First-principles data

Rb2LiCuMg2Te4 (C222, #21) by r2SCAN+rVV10 → density 4.37 g/cc, cohesive energy per atom 3.15 eV per atom
Y7ThB16 (P6/mmm) by r2SCAN meta-GGA → net spin moment 0.00 μB per atom
BiAl40N39 (Cm, #8) by r2SCAN meta-GGA → B0 200 GPa
MgPt2Sn3 (P4_2/mcm, #132), (111)-oriented surface by r2SCAN meta-GGA → workfunction 4.20 eV
AlMoS3 (R-3, #148) by r2SCAN meta-GGA → density 3.45 g/cc, energy relative to competing phases 354 meV/atom, cohesive energy per atom 4.33 eV per atom
Sc6TaTe7I7 (R32), scheme: MBD-FI, parts: layers by HSE06+MBD-FI (on r2SCAN+D4's structures) → HSE06+MBD-FI exfoliation energy 11.2 meV/Å²
CuAu2TaTe4 (Pma2, #28), (110)-oriented surface by r2SCAN+rVV10 → ionization potential 4.47 eV
Ga2AlGe3As3O18 (P312, #149) by r2SCAN+rVV10 → interband spacing to the next-higher band at the electron band edge 1.74 eV, minimum splitting between the top two valence bands near the VBM 0.04 eV, smallest principal effective mass of holes 0.81 m₀, largest principal effective mass of holes 11.35 m₀, energy separation between the VBM and the opposite-spin valence band edge 0.00 eV, energy separation to the next band at the valence band maximum 0.18 eV
LiCd4Zn6InS12 (P2/m, #10), (001)-oriented surface by r2SCAN+rVV10 → semilocal ionisation potential IP = E_vac − EV 6.85 eV, electron affinity at the semilocal level 5.04 eV
NaZr8TaC8Sb2 (P3m1, #156) by r2SCAN meta-GGA → V/N 15.0 Å³/atom
Au3NbTe4 (P-43m), (100) surface, against: TiO2 by band alignment (HSE06, as a correction to r2SCAN+rVV10) → HSE06 electron injection barrier from rutile TiO2 at the most stable facet 1.83 eV, hole barrier Φh from rutile TiO2 at the HSE06 level -3.64 eV, HSE06 minimum band offset relative to rutile TiO2 -3.64 eV
Mn2FeOs2Ir (P4/mmm, #123) by r2SCAN meta-GGA → site magnetic moment (max.) 3.28 μ_B, magnetization 0.00 T, magnitude of the spin polarisation of the Fermi-level density of states 0.00 %, E(lowest non-FM order) − E(FM) -125 meV per magnetic atom
Ba3Ca3IrGa2 (P-62m, #189) by r2SCAN meta-GGA → formation enthalpy -0.28 eV per atom
MgCdAs4 (F222), (010) surface by r2SCAN meta-GGA (remark: may be polar) → surface energy γ 0.89 J m-2
ZnGa6ON6 (P6_3, #173), (10-10)-oriented surface by r2SCAN meta-GGA (remark: on the first side of (10−10), C next to Ga, H to N) → E_ads(dissociated CH4, adjacent fragments, r2SCAN) -1.14 eV
BeCoAlO4 (Pnma, #62) by r2SCAN meta-GGA → V/N 8.1 Å³/atom
Ca7Mn16SiAs16 (Cm, #8) by r2SCAN meta-GGA → shear elastic modulus 37 GPa, elastic modulus 91 GPa
NaTaN2 (I-42d, #122) by r2SCAN meta-GGA → shear elastic modulus 38 GPa, elastic modulus 97 GPa
maslovite (BiPtTe), (100)-oriented surface by the study of adsorption in BEEF-vdW (on RPBE's structures) → BEEF-vdW ensemble uncertainty in the C adsorption energy 0.21 eV, σ(E_ads) of CH3 from the BEEF-vdW ensemble 0.16 eV, BEEF-vdW ensemble uncertainty in the adsorption energy difference between C and CH3 0.23 eV
ZnBeSe2 (Pmc21) by r2SCAN meta-GGA → density 4.86 g/cc, energy relative to competing phases 23 meV/atom, cohesive energy per atom 3.45 eV per atom
Ti2Pt2AlSb (I-42d, #122) by r2SCAN meta-GGA → shear elastic modulus 66 GPa, elastic modulus 172 GPa
Fe3Co2As4 (P42/m) by r2SCAN meta-GGA → formation enthalpy -0.08 eV per atom
CaLaN3 (Cm, #8) by r2SCAN meta-GGA → V/N 15.3 Å³/atom
CeCmO4 (R-3m, #166) by r2SCAN meta-GGA → V/N 13.3 Å³/atom
ZrCu2P2 (Pnma, #62) by r2SCAN meta-GGA → net spin moment 0.00 μB per atom
CdGa39N40 (I-4, #82) by r2SCAN meta-GGA (remark: the magnetic order is undecided) → net spin moment 0.01 μB per atom
Rb6Al3H4F11 (P-42m, #111) by r2SCAN meta-GGA → net spin moment 0.00 μB per atom
Li3Al5Te8 (P1), (011) surface by r2SCAN+rVV10 → surface energy γ 0.46 J m-2
Nb3SeS4 (P-6m2, #187) by r2SCAN+rVV10 → V/N 18.9 Å³/atom
spinel MgV2O4 by r2SCAN meta-GGA → density 4.27 g/cc, energy relative to competing phases -20 meV/atom, cohesive energy per atom 5.97 eV per atom; vs expt.: density 4.246 g/cm³ (spinel, X-ray density)
Sr4YBi2AlO12 (P2_1/c, #14) by r2SCAN+rVV10 → shear elastic modulus 71 GPa, elastic modulus 183 GPa
Li3MgBeAl7Sb4Te8 (P1, #1) by r2SCAN+rVV10 → V/N 29.1 Å³/atom